Computed values

When a van der Waals stack of two oppositely oriented PtSe<sub>2</sub> monolayers in the AbC AcB arrangement (sites lettered from the bottom, anions in capitals, in an applied vertical field D/ε0, positive upward, atoms held fixed, steps are vacuum above minus below, without the applied field's own drop) is calculated with DFT (LDA) (remark: not checked against measurements), the dipole potential step at E<sub>ext</sub> = 2 V/nm is 2087.3 mV.
We ran r2SCAN+rVV10 on a van der Waals stack of two oppositely oriented HfSe<sub>2</sub> monolayers in the AbC AcB arrangement (sites lettered from the bottom, anions in capitals, in an applied vertical field D/ε0, positive upward, atoms held fixed, steps are vacuum above minus below, without the applied field's own drop) (remark: not checked against measurements) and found that its dipole potential step at E<sub>ext</sub> = 2 V/nm is 2109.4 mV.
When the In<sub>2</sub>S<sub>3</sub>/In<sub>2</sub>S<sub>3</sub> bilayer with α-In<sub>2</sub>Se<sub>3</sub>-type layers, sixfold sides facing each other and stacking sequence AbBcA BaCcB (sites lettered from the bottom, anions in capitals, in an applied vertical field D/ε0, positive upward, atoms held fixed, steps are vacuum above minus below, without the applied field's own drop) is calculated with rev-vdW-DF2 (remark: not checked against measurements), the dipole potential step at E<sub>ext</sub> = 2 V/nm is 3201.6 mV.
We ran rev-vdW-DF2 on 3L MoSe<sub>2</sub> (AbA/BcB/AbA) (sites lettered from the bottom, anions in capitals, in an applied vertical field D/ε0, positive upward, atoms held fixed, steps are vacuum above minus below, without the applied field's own drop) (remark: not checked against measurements) and found that its dipole potential step at E<sub>ext</sub> = 2 V/nm is 3410.9 mV.
We ran rev-vdW-DF2 on an R-type BN homobilayer with Ab Bc stacking (sites lettered from the bottom, anions in capitals, in an applied vertical field D/ε0, positive upward, atoms held fixed, steps are vacuum above minus below, without the applied field's own drop) (remark: not checked against measurements) and found that its dipole potential step at E<sub>ext</sub> = 2 V/nm is 973.0 mV.
We ran r2SCAN+rVV10 on a 3-layer stack of H-MoTe2 in AbA BcB CaC stacking (sites lettered from the bottom, anions in capitals, in an applied vertical field D/ε0, positive upward, atoms held fixed, steps are vacuum above minus below, without the applied field's own drop) (remark: not checked against measurements) and found that its dipole potential step at E<sub>ext</sub> = 2 V/nm is 3669.4 mV.
When an R-stacked MoSe<sub>2</sub>(top)/WSe<sub>2</sub>(bottom) bilayer in the AbA BcB registry (sites lettered from the bottom, anions in capitals, strained to a common lattice, in an applied vertical field D/ε0, positive upward, atoms held fixed, steps are vacuum above minus below, without the applied field's own drop) is calculated with r2SCAN+rVV10 (remark: not checked against measurements), the dipole potential step at E<sub>ext</sub> = 2 V/nm is 2136.4 mV.
We ran DFT-PBEsol on an α-In2Se3-type monolayer of In2Se3 in its polar form (the polar form is taken with its fourfold metal below and sixfold above, in an applied vertical field D/ε0, positive upward, atoms held fixed, steps are vacuum above minus below, without the applied field's own drop) (remark: not checked against measurements) and found that its dipole potential step at E<sub>ext</sub> = 2 V/nm is 468.2 mV.
We ran DFT (LDA) on an α-In2Se3-type monolayer of Ga2Se3 in its polar form (the polar form is taken with its fourfold metal below and sixfold above, in an applied vertical field D/ε0, positive upward, atoms held fixed, steps are vacuum above minus below, without the applied field's own drop) (remark: not checked against measurements) and found that its dipole potential step at E<sub>ext</sub> = 2 V/nm is 427.2 mV.
When an antiparallel bilayer of ZrSe2 in AbC AcB stacking (sites lettered from the bottom, anions in capitals, in an applied vertical field D/ε0, positive upward, atoms held fixed, steps are vacuum above minus below, without the applied field's own drop) is calculated with rev-vdW-DF2 (remark: not checked against measurements), the dipole potential step at E<sub>ext</sub> = 2 V/nm is 2221.9 mV.
When a 0°-aligned heterobilayer with a MoS<sub>2</sub> bottom layer, a WS<sub>2</sub> top layer and the stacking sequence AbA CaC (sites lettered from the bottom, anions in capitals, strained to a common lattice, in an applied vertical field D/ε0, positive upward, atoms held fixed, steps are vacuum above minus below, without the applied field's own drop) is calculated with DFT (LDA) (remark: not checked against measurements), the dipole potential step at E<sub>ext</sub> = 2 V/nm is 2193.7 mV.
We ran r2SCAN+rVV10 on two-layer GaS in parallel orientation (lower layer AbbA, upper layer BccB) (sites lettered from the bottom, anions in capitals, in an applied vertical field D/ε0, positive upward, atoms held fixed, steps are vacuum above minus below, without the applied field's own drop) (remark: not checked against measurements) and found that its dipole potential step at E<sub>ext</sub> = 2 V/nm is 2471.9 mV.
We ran r2SCAN+rVV10 on AbA-BcB-CaC-AbA stacked 4-layer MoS<sub>2</sub> (sites lettered from the bottom, anions in capitals, in an applied vertical field D/ε0, positive upward, atoms held fixed, steps are vacuum above minus below, without the applied field's own drop) (remark: not checked against measurements) and found that its dipole potential step at E<sub>ext</sub> = 2 V/nm is 3945.8 mV.
We ran rev-vdW-DF2 on a bilayer of WSSe (S-W-Se from the bottom) on WSSe (Se-W-S from the bottom) in AbA BcB stacking (sites lettered from the bottom, anions in capitals, in an applied vertical field D/ε0, positive upward, atoms held fixed, steps are vacuum above minus below, without the applied field's own drop) (remark: not checked against measurements) and found that its dipole potential step at E<sub>ext</sub> = 2 V/nm is 2103.3 mV.
We ran DFT (LDA) on a CuInP2S6-type monolayer of CuInP2S6 in its polar form (the polar form is taken with its dipole pointing up, in an applied vertical field D/ε0, positive upward, atoms held fixed, steps are vacuum above minus below, without the applied field's own drop) (remark: not checked against measurements) and found that its dipole potential step at E<sub>ext</sub> = 2 V/nm is 1432.1 mV.
We ran rev-vdW-DF2 on bilayer MoSSe with the Se–Se interface (S–Mo–Se/Se–Mo–S) and AbA BcB stacking (sites lettered from the bottom, anions in capitals, in an applied vertical field D/ε0, positive upward, atoms held fixed, steps are vacuum above minus below, without the applied field's own drop) (remark: not checked against measurements) and found that its dipole potential step at E<sub>ext</sub> = 2 V/nm is 2137.8 mV.